calcium niobium vanadium oxide CaNbVO6 (space group Cm), strained +4.5% in shear between [010] and [100] by HSE06 hybrid DFT -> strong-absorption onset (α = 10 μm⁻¹) 4.188 eV, optical reflectivity at a wavelength of 589 nm 13.74 %, n at 589 nm 2.178, extinction coefficient k at 589 nm 0.000, n at 193 nm 2.625, extinction coefficient k at 193 nm 0.791
hafnium zirconium tin oxide Hf2ZrSnO8 (space group P-42m) by AM05 -> strong-absorption onset (α = 10 μm⁻¹) 4.260 eV, optical reflectivity at a wavelength of 589 nm 16.69 %, n at 589 nm 2.381, extinction coefficient k at 589 nm 0.000, n at 193 nm 2.477, extinction coefficient k at 193 nm 1.081
lanthanum fluoride (space group P63/mmc), under uniaxial strain of +2% in the [0001] direction, other dimensions fixed by GW (G₀W₀@PBEsol) -> strong-absorption onset (α = 10 μm⁻¹) 11.14 eV, optical reflectivity at a wavelength of 589 nm 4.919 %, n at 589 nm 1.570, extinction coefficient k at 589 nm 0.000, n at 193 nm 1.643, extinction coefficient k at 193 nm 0.000 [measured: unstrained LaF3 (P-3c1): refractive index 1.6 (single crystal, at 550 nm, birefringent)]
strontium chromium tantalum oxide Sr2CrTaO6 (space group P4/mcc) by GW (G₀W₀@r²SCAN) (remark: not the ground state) -> strong-absorption onset (α = 10 μm⁻¹) 4.336 eV, optical reflectivity at a wavelength of 589 nm 13.66 %, n at 589 nm 2.172, extinction coefficient k at 589 nm 0.000, n at 193 nm 2.718, extinction coefficient k at 193 nm 0.765
BiO9Pb2ScSn2 (space group Cmmm), lattice fixed to that of Ba2ScBiSn2O9 by DFT (PBEsol) -> strong-absorption onset (α = 10 μm⁻¹) 2.751 eV, optical reflectivity at a wavelength of 589 nm 25.70 %, n at 589 nm 3.056, extinction coefficient k at 589 nm 0.032, n at 193 nm 1.849, extinction coefficient k at 193 nm 2.071
lithium copper zirconium telluride LiCu3ZrTe4 (space group P-43m), strained +2.4% in shear between [001] and [110] by HSE06 hybrid DFT -> strong-absorption onset (α = 10 μm⁻¹) 2.870 eV, optical reflectivity at a wavelength of 589 nm 24.86 %, n at 589 nm 2.989, extinction coefficient k at 589 nm 0.000, n at 193 nm 2.093, extinction coefficient k at 193 nm 1.658
O2SSeTe2 (space group Pm), (001) biaxial strain, ε = +1% by CAM-B3LYP -> strong-absorption onset (α = 10 μm⁻¹) 5.332 eV, optical reflectivity at a wavelength of 589 nm 19.19 %, n at 589 nm 2.559, extinction coefficient k at 589 nm 0.000, n at 193 nm 4.052, extinction coefficient k at 193 nm 1.990
zinc chromium oxide Zn3CrO6 (space group R3) by DFT (PBEsol) -> strong-absorption onset (α = 10 μm⁻¹) 1.341 eV, optical reflectivity at a wavelength of 589 nm 32.01 %, n at 589 nm 3.048, n at 193 nm 1.583, extinction coefficient k at 193 nm 1.020
O6Sb2Te (space group Cmce) by revM11 -> strong-absorption onset (α = 10 μm⁻¹) 7.896 eV, optical reflectivity at a wavelength of 589 nm 10.22 %, n at 589 nm 1.940, extinction coefficient k at 589 nm 0.000, n at 193 nm 2.181, extinction coefficient k at 193 nm 0.000
hexagonal lithium peroxide (space group P63/mmc), [1-100] axis strained uniaxially by -0.75% by DFT (PBEsol) -> strong-absorption onset (α = 10 μm⁻¹) 4.152 eV, optical reflectivity at a wavelength of 589 nm 10.97 %, n at 589 nm 1.990, extinction coefficient k at 589 nm 0.035, n at 193 nm 1.828, extinction coefficient k at 193 nm 0.016
ordered IrSbTe0.25S0.75 (space group R3), lattice fixed to that of Ir4Bi4TeS3 by HSE06 hybrid DFT -> strong-absorption onset (α = 10 μm⁻¹) 2.334 eV, optical reflectivity at a wavelength of 589 nm 40.03 %, n at 589 nm 4.429, extinction coefficient k at 589 nm 0.256, n at 193 nm 2.067, extinction coefficient k at 193 nm 2.433
strontium bismuth oxide SrBi2O6 (space group P-31m) by DD-r²SCANH -> strong-absorption onset (α = 10 μm⁻¹) 4.182 eV, optical reflectivity at a wavelength of 589 nm 10.85 %, n at 589 nm 1.982, extinction coefficient k at 589 nm 0.000, n at 193 nm 2.062, extinction coefficient k at 193 nm 0.518
Fr2TeCl6 (space group Fm-3m), +2.4% biaxial strain in the (110) plane by HSE06 hybrid DFT -> strong-absorption onset (α = 10 μm⁻¹) 3.821 eV, optical reflectivity at a wavelength of 589 nm 9.733 %, n at 589 nm 1.907, extinction coefficient k at 589 nm 0.000, n at 193 nm 2.114, extinction coefficient k at 193 nm 1.434
beta-tin monosulfide, under uniaxial strain of +1.6% in the [010] direction, other dimensions fixed by rev-vdW-DF2 -> strong-absorption onset (α = 10 μm⁻¹) 1.340 eV, optical reflectivity at a wavelength of 589 nm 53.83 %, n at 589 nm 5.236, extinction coefficient k at 589 nm 2.545, n at 193 nm 0.939, extinction coefficient k at 193 nm 1.948 [measured: unstrained SnS (orthorhombic): refractive index 3.6 (single crystal, infrared, extrapolated to zero wavelength, excluding lattice and free-carrier parts, infrared reflection)]
carbon dioxide (space group P42/mnm), under an applied pressure of 4 GPa by DSH (remark: doubtful: the result may have an error that comes from the set-up or the analysis) -> strong-absorption onset (α = 10 μm⁻¹) 13.07 eV, optical reflectivity at a wavelength of 589 nm 3.818 %, n at 589 nm 1.486, n at 193 nm 1.547 [measured: CO2 (solid, Pa-3) at ambient pressure: refractive index 1.41 (at 589 nm)]
cobalt(III) chloride (space group C2/m) by r²SCAN+rVV10 -> strong-absorption onset (α = 10 μm⁻¹) 1.943 eV, optical reflectivity at a wavelength of 589 nm 28.30 %, n at 589 nm 3.071, extinction coefficient k at 589 nm 0.748, n at 193 nm 1.281, extinction coefficient k at 193 nm 1.288
CaTiO3 (space group P4/mbm) by r2SCAN meta-GGA -> strong-absorption onset (α = 10 μm⁻¹) 3.127 eV, optical reflectivity at a wavelength of 589 nm 18.91 %, n at 589 nm 2.539, extinction coefficient k at 589 nm 0.000, n at 193 nm 1.780, extinction coefficient k at 193 nm 0.919 [measured: CaTiO3 (perovskite, Pnma): refractive index 2.34 (at 589 nm)]
BiSeI (space group P21/m) by r²SCAN+D3(BJ) -> strong-absorption onset (α = 10 μm⁻¹) 2.448 eV, optical reflectivity at a wavelength of 589 nm 34.16 %, n at 589 nm 3.808, extinction coefficient k at 589 nm 0.134, n at 193 nm 0.657, extinction coefficient k at 193 nm 1.407
GeIO6Sc (space group P312), lattice fixed to that of ScPbIO6 by r2SCAN meta-GGA (remark: doubtful: two programs disagree under PBEsol) -> strong-absorption onset (α = 10 μm⁻¹) 3.235 eV, extinction coefficient k at 589 nm 0.000, n at 193 nm 1.828
Cu2CdSiS4 (space group Pmn21) by DFT (PBEsol) -> strong-absorption onset (α = 10 μm⁻¹) 2.673 eV, optical reflectivity at a wavelength of 589 nm 27.53 %, n at 589 nm 3.197, extinction coefficient k at 589 nm 0.172, n at 193 nm 2.321, extinction coefficient k at 193 nm 1.770
C2N2O (space group Cmce) by optPBE-vdW -> strong-absorption onset (α = 10 μm⁻¹) 6.243 eV, optical reflectivity at a wavelength of 589 nm 5.927 %, n at 589 nm 1.644, extinction coefficient k at 589 nm 0.000, n at 193 nm 2.409, extinction coefficient k at 193 nm 0.227
SeTeZr (space group I212121), [010] axis strained uniaxially by +1% by r2SCAN meta-GGA -> strong-absorption onset (α = 10 μm⁻¹) 1.930 eV, optical reflectivity at a wavelength of 589 nm 29.94 %, n at 589 nm 3.336, extinction coefficient k at 589 nm 0.495, n at 193 nm 1.543, extinction coefficient k at 193 nm 1.149
strontium lead tin oxide SrPbSn2O6 (space group I-42m) by r²SCANh -> strong-absorption onset (α = 10 μm⁻¹) 4.873 eV, optical reflectivity at a wavelength of 589 nm 12.93 %, n at 589 nm 2.123, extinction coefficient k at 589 nm 0.000, n at 193 nm 2.509, extinction coefficient k at 193 nm 1.082
ordered Cd0.75Mg0.25S0.75Se0.25 (space group Amm2) by DFT (PBEsol) -> strong-absorption onset (α = 10 μm⁻¹) 2.759 eV, optical reflectivity at a wavelength of 589 nm 20.86 %, n at 589 nm 2.659, extinction coefficient k at 589 nm 0.225, n at 193 nm 2.115, extinction coefficient k at 193 nm 1.604